With r2SCAN with HSE06 band edges, we obtain for skutterudite IrP3 [Im-3] a p-type doping limit above the VBM of -2.14 eV and an n-type doping limit below the CBM of -0.61 eV. With DFT-HSE06, we obtain for V migration by the interstitial mechanism in WS2 [P63/mmc] (bulk 2H, charge +2, unpaired electrons: 3) (remark: r2SCAN's barrier changed by -0.15 eV from the smaller supercell to the larger, so it may not be converged in the cell's size) a 2D migration barrier in the (0 0 1) plane of 1.37 eV. With r2SCAN+U on a learned potential's paths, we obtain for oxygen vacancy migration in monoclinic AlO4W [No. 12] (ion charge: -2, path: the easiest that leads in all three directions) a migration energy for three-dimensional diffusion of 1.90 eV. With r2SCAN with HSE06 band edges, we obtain for the O_i defect in rhombohedral Ag3BO3 (silver orthoborate) [No. 167] (remark: further charges may be stable) a (−1/−2) CTL above the VBM of 1.28 eV and a (−1/−2) CTL below the CBM of 0.93 eV. Calculations on Ni migration by the interstitial mechanism in Al2O3 (corundum, charge +2, unpaired electrons: 2) with RPA+ on r2SCAN's orbitals (remark: By the program's test, r2SCAN's top is a crossing of two electronic states, and not a smooth saddle; this method missed its lab check) yield a migration energy Em for 3D transport of 3.47 eV. Calculations on the V_Cd defect in tetragonal As4Cd2GeSi [No. 82] (site 2c at 0 0.5 0.25) with r2SCAN+rVV10 with HSE06 band edges yield a (0/−1) CTL above the VBM of 0.02 eV, a (0/−1) CTL below the CBM of 0.99 eV, a (−1/−2) CTL above the VBM of 0.07 eV and a (−1/−2) CTL below the CBM of 0.94 eV. With DFT-HSE06, we obtain for the Ba_Y defect in orthorhombic Ba2C2F3O6Y [No. 60] (remark: further charges may be stable) a (0/−1) CTL above the VBM of 0.69 eV and a (0/−1) CTL below the CBM of 6.67 eV. Calculations on C2H5LiS [P21/c] with r2SCAN+rVV10 yield an exfoliation energy of 8.6 meV Å⁻², an exfoliation energy per atom of 12 meV/atom, a monolayer ionization potential of 4.66 eV and a monolayer electron affinity of 0.88 eV. With DFT-HSE06, we obtain for Cu_i–La_Hf in m-hafnium oxide a binding energy (EF at midgap, energy released on pairing) of 0.42 eV, a binding energy (EF at the CBM, energy released on pairing) of 0.12 eV and a binding energy (neutral defects, energy released on pairing) of 4.67 eV. With DFT-r2SCAN, we obtain for the (10-12) surface of SrCaAu4 [P6/mmm] (ending in Au over Au and SrCa) a surface relaxation Δz of the outer Au atoms (relative to the slab center, outward positive) of -0.26 Å. Calculations on O migration by the vacancy mechanism in Ba3Sc2O5S [P4/mmm] (charge: -2, path: the easiest) with HSE06 on a learned potential's paths yield a migration barrier of 0.58 eV. With r2SCAN+rVV10 with HSE06 band edges, we obtain for the Al_Si defect in monoclinic SSeSi [No. 14] an unpaired-spin count for q = +1 of 0.00, an unpaired-spin count for q = 0 of 1 and an unpaired-spin count for q = -1 of 0.00. Calculations on tetragonal As4CdGe2Mg (001) [No. 82] (top layer a half-occupied layer of As, then CdGe, from the bulk band edges) with r2SCAN+rVV10 yield an ionization potential (IP) of 5.25 eV. With r2SCAN with HSE06 band edges, we obtain for Ni on Mg's site in Mg3P2 [Ia-3] (remark: further charges may be stable) a FWHM at room temperature of the luminescence from electron capture by a centre of charge +1 of 0.31 eV. Calculations on Mg on La's site in LaAgOTe [P4/nmm] (in the growth that favours it most) with r2SCAN with HSE06 band edges yield an E_form (EF at midgap) of 0.62 eV. With DFT-r2SCAN, we obtain for the neutral V_Sb defect in hexagonal Rh6SbSn3Sr [No. 187] (Sb-rich) an unrelaxed defect formation energy of 5.34 eV and a change in total magnetic moment of 0.0 Bohr magnetons. With r2SCAN with HSE06 band edges, we obtain for the V_Cu defect in orthorhombic CuHfInS4 [No. 74] (in the growth that favours it most) an E_form (EF at midgap) of 0.33 eV. Calculations on the V_Ga defect in triclinic GaSe2 [No. 1] (site 1a at 0 0 0) with r2SCAN+rVV10 with HSE06 band edges (remark: further charges may be stable) yield a (−1/−2) CTL above the VBM of 0.55 eV, a (−1/−2) CTL below the CBM of 1.05 eV, a (−2/−3) CTL above the VBM of 1.13 eV and a (−2/−3) CTL below the CBM of 0.48 eV. Calculations on the (011) surface of Ba2ZnAs2 [Ibam] (ending in As over Ba, from the bulk band edges) with DFT-HSE06 yield an EA of 2.54 eV. With DFT-r2SCAN, we obtain for monoclinic CMn2Si2Y2 [No. 12] a dNN(Mn–C) of 1.88 Å, a dNN(Mn–Si) of 2.42 Å and a dNN(Y–C) of 2.56 Å. With DFT-r2SCAN, we obtain for tetragonal HoRh2Si2 (001) [No. 139] (top layer Ho, then Si) a WF of 2.81 eV. Calculations on hexagonal Ag3Al2La (11-21) [No. 191] (top layer a half-occupied layer of Ag, then LaAg2Al2) with DFT-r2SCAN yield a surface relaxation Δz of the outer Ag atoms (relative to the slab center, outward positive) of -0.52 Å. Calculations on the (0001) surface of Ti2Co3Ga [P-3m1] (ending in Ga over Co) with DFT-r2SCAN yield a WF of 4.91 eV. With r2SCAN+rVV10, we obtain for cubic Au3La3Sb4 (211) [No. 220] (top layer Au, then 2 Sb) a WF of 4.70 eV.